Simulation summary

[DFT-PBE] PbHgTe₂ in R-3m, No. 166, under 2 GPa pressure: DOS within ~0.2 eV of EF = 0.351 states/eV per atom, mean magnitude of the group velocity on the Fermi surface = 6.639 10⁵ m/s
[PET-OMat-S (machine-learned potential)] Cr₂Fe₂C in P4/mmm, No. 123: heat of formation = 0.12 eV atom⁻¹
[DFT-r2SCAN] WAsBr, sheet, +2% biaxial strain in its plane (remark: without LO-TO splitting): highest optical phonon frequency at Γ = 271 1/cm
[GFN1-xTB (tight binding)] Ge₃C₅ in P-43m, No. 215: C44 = 165.0 GPa
[DFT-PBE] Cs₂AgGaF₆ in Fm-3m, No. 225: Poisson's ratio (Voigt–Reuss–Hill average) = 0.342, polycrystalline P-wave velocity = 3.620 km s⁻¹, polycrystalline transverse sound velocity = 1.772 km s⁻¹, θD from elastic constants = 226.3 K
[DFT-PBEsol] Sr2MgGe2O7 in P-421m: mean atomic volume = 14.7 Å3/atom
[CHGNet 0.3.0 (machine-learned potential)] Cr3Si-type triniobium aluminide, (001)-plane biaxial strain: -1%: strain-induced change in total energy = 3.198 meV/atom, direction-averaged in-plane stress σip (positive for tension) = -2.950 GPa
[DFT-PBE] ordered Hf₀.₅Zr₀.₅N in Pmmn, No. 59 (remark: doubtful: it includes the strain energy of another functional's geometry): E − E(P-6m2 ordering) = -3.449 meV/atom
[RPBE] CdGeN₂ (cadmium germanium nitride) in P3m1, No. 156: C13 = 59.18 GPa, C33 = 248.7 GPa, C44 = 31.88 GPa
[r2SCAN+rVV10] ScSb₃STe₅ in R3m, No. 160: calculated bandgap = 0.41 eV
[PET-OMat-S (machine-learned potential)] MnFe2Pd3Ni6 in Pmm2, +1.6% biaxial strain in the (001) plane: strain-induced change in total energy = 4.030 meV/atom, direction-averaged in-plane stress σip (positive for tension) = 3.125 GPa
[PET-OMAD-S (machine-learned potential)] Li₂AuAgSn₂ in P-6m2, No. 187, (0001)-plane biaxial strain: -2%: mean atomic volume = 18.4 Å3/atom